Calculated properties

GGA-PBEsol predicts that antipolar orthorhombic (Pbca) Hf0.5Zr0.5O2 with La on 6.25% of the cation sites, Ge on 3.12% of the cation sites and compensating vacancies on 1.56% of the O sites (stress-free, one quasi-random Zr15Hf14La2GeO63 cell) (remark: not checked against measurements) has a theoretical band gap (counting any defect levels) of 3.62 eV.
HSE06 hybrid DFT gives half-Heusler LiInSn (geometry optimized at the r²SCAN level) (remark: its Fermi surface is small, so slight doping could change this greatly) an areal ballistic conductance for transport normal to the (001) plane of 0.0152 ×10¹⁵ S/m², an areal ballistic conductance for transport normal to the (110) plane of 0.0148 ×10¹⁵ S/m² and an areal ballistic conductance for transport normal to the (111) plane of 0.0142 ×10¹⁵ S/m².
HSE06 hybrid DFT gives a gallium dangling bond back-bonded to three nitrogen atoms near the interface of SiO₂ on polar Al₀.₂₅Ga₀.₇₅N faces (0.6 Å into Al₀.₂₅Ga₀.₇₅N from its metal-face (0001) plane, which forms interface 1 with SiO₂) (remark: one site in one model; one charge is only metastable; this method failed its lab check on Si and SiC) an E(0/-1) − EV, with EV of Al₀.₂₅Ga₀.₇₅N of 3.74 eV.
r2SCAN + transition-state theory with r2SCAN vibrations predicts that the Rh vacancy on the Al-terminated (111) surface of CsCl-type RhAl (unreconstructed surface, lowest-energy termination) (remark: this method missed its lab check on pure metals' adatoms; this ideal face wouldn't be stable in equilibrium) has a log₁₀(Dd / cm² s⁻¹) at 300 °C of -23.3, a base-10 logarithm of the surface mass-transport coefficient δD in cm³ s⁻¹ at 100 °C, stoichiometric material of -50.9, a base-10 logarithm of the surface mass-transport coefficient δD in cm³ s⁻¹ at 300 °C, stoichiometric material of -37.2 and a base-10 logarithm of the surface mass-transport coefficient δD in cm³ s⁻¹ at 400 °C, stoichiometric material of -33.4.
harmonic transition-state theory on optB88-vdW//rev-vdW-DF2 gives the surface reaction Al(CH₃)Cl_ads → Al(CH₃)_ads + Cl_ads on NiAl(110), Al/Ni termination (remark: the same calculation in rev-vdW-DF2 missed its lab check on barriers; no saddle was found on the path) a log10 of the forward rate constant in s⁻¹ at 200 °C of 8.4, a log10 of the forward rate constant in s⁻¹ at 300 °C of 9.3 and a log10 of the forward rate constant in s⁻¹ at 400 °C of 10.0.
scalar-relativistic CCSD(T) gives a two-atom system of uncharged Tc and Sb in free space (lowest electronic state found, head-on collision, vs. center-of-mass energy) (remark: not checked against measurements; less sure, as one determinant describes the pair poorly) a distance of closest approach at 30 eV of 1.511 Å.
DD-RSH-CAM gives carbon substituting for hafnium in baddeleyite-type HfO₂ (remark: this charge state isn't settled) a closest carbon–oxygen distance, charge state 0 of 1.26 Å, a C dopant offset from the lattice site at q = 0 of 1.31 Å, a closest carbon–oxygen distance, charge state -2 of 1.28 Å, a C dopant offset from the lattice site at q = -2 of 1.76 Å, a closest carbon–oxygen distance, charge state -4 of 1.44 Å and a C dopant offset from the lattice site at q = -4 of 2.28 Å.
r2SCAN+rVV10 gives Lu-doped m-ZrO₂ (P21/c), 6.25 cat% Lu, with 1.56% compensating O vacancies (Zr₃₀Lu₂O₆₃ SQS supercell, one configuration, matched to the polar phase's (001) plane at 0% biaxial strain, own lowest-energy orientation) an angle between the a and c axes of the monoclinic cell (β) of 98.6 degrees, a volume per cation site of 35.00 Å3 and a mean of the two in-plane normal stresses (positive in tension) of -1.0 GPa.